formula, case, functional, remark, "average binding energy per atom of the supported cluster, free-atom reference (positive = bound) [eV]"
Mn_3 cluster on 1L-MoTe2, "lowest-energy structure found, unreacted with the surface", rev-vdW-DF2, the same calculation in r2SCAN+rVV10 missed its lab check; an atom lies within the surface; rests on an intact structure that is metastable against reacting with the surface, 1.81